{"formula": "NbWS4", "case": "2D sheet", "xc": "DFT (PBE)", "work function φ [eV]": 5.93}